Q: What does r²SCAN give for 1T-niobium disulphide?
A: The electronic density of states near the Fermi level (within about 0.4 eV) is 0.523 states/eV per atom.